When gaseous MnCp(NCMe) (name: (acetonitrile)(cyclopentadienyl)manganese) is calculated with ωB97M-V//ωB97X-D3(BJ) (remark: not checked against measurements), the adiabatic ionization energy (the cation is rearranged) is 5.27 eV. When gaseous Ni(OH)(hfac) (name: (hexafluoroacetylacetonato)(hydroxo)nickel) is calculated with r2SCAN-D4//ωB97X-D3(BJ) (remark: not checked against measurements; a ground state's spin is unsure; this method's vertical and adiabatic electronic energies are in an impossible order, so at least one is poor), the adiabatic ionization energy is 9.64 eV. When gaseous Y(NEtMe)2 (name: bis(ethylmethylamido)yttrium) is calculated with ωB97M-V//ωB97X-D3(BJ) (remark: not checked against measurements), the adiabatic ionization energy (the cation is rearranged) is 4.77 eV. When gaseous MnCp(PF3) (name: (cyclopentadienyl)(trifluorophosphine)manganese) is calculated with ωB97M-V//ωB97X-D3(BJ) (remark: not checked against measurements), the adiabatic ionization energy is 6.00 eV. When gaseous SbCl(NEt2) (name: chloro(diethylamido)antimony) is calculated with ωB97M-V//ωB97X-D3(BJ) (remark: not checked against measurements), the adiabatic ionization energy is 6.70 eV. When gaseous Mn(CO)2(CNMe) (name: dicarbonyl(methyl isocyanide)manganese) is calculated with ωB97M-V//ωB97X-D3(BJ) (remark: not checked against measurements), the adiabatic ionization energy is 5.33 eV. We ran ωB97M-V//ωB97X-D3(BJ) on gaseous YCl(NEt2) (name: chloro(diethylamido)yttrium) (remark: not checked against measurements) and found that its adiabatic ionization energy (the cation is rearranged) is 5.44 eV. We ran PBE0-D3(BJ)//ωB97X-D3(BJ) on gaseous SeH(NEt2) (name: (diethylamido)hydridoselenium) (remark: not checked against measurements; the ion is at best metastable) and found that its adiabatic ionization energy is 7.33 eV. When gaseous Cr(CO)5(CNMe) (name: pentacarbonyl(methyl isocyanide)chromium) is calculated with r2SCAN-D4//ωB97X-D3(BJ) (remark: not checked against measurements; the double hybrid and the other functionals disagree), the adiabatic ionization energy is 7.72 eV. When gaseous TeCl(NMe2) (name: chloro(dimethylamido)tellurium) is calculated with PBE0-D3(BJ)//ωB97X-D3(BJ) (remark: not checked against measurements; the ion is at best metastable), the adiabatic ionization energy is 7.72 eV. We ran ωB97M-V//ωB97X-D3(BJ) on gaseous Y(OiPr)2 (name: diisopropoxoyttrium) (remark: not checked against measurements) and found that its adiabatic ionization energy is 5.28 eV. When gaseous BMe2(OMe2) (name: (dimethyl ether)dimethylboron) is calculated with ωB97M-V//ωB97X-D3(BJ) (remark: not checked against measurements), the adiabatic ionization energy is 4.05 eV. When gaseous TeCl(NEt2) (name: chloro(diethylamido)tellurium) is calculated with CCSD(T)//ωB97X-D3(BJ) (remark: not checked against measurements; the ion is at best metastable), the adiabatic ionization energy is 7.69 eV. We ran ωB97M-V//ωB97X-D3(BJ) on gaseous AsH(hmds) (name: (bis(trimethylsilyl)amido)hydridoarsenic) (remark: not checked against measurements) and found that its adiabatic ionization energy is 6.64 eV. When gaseous Mn(acac) (name: (acetylacetonato)manganese) is calculated with ωB97M-V//ωB97X-D3(BJ) (remark: not checked against measurements), the adiabatic ionization energy is 6.12 eV.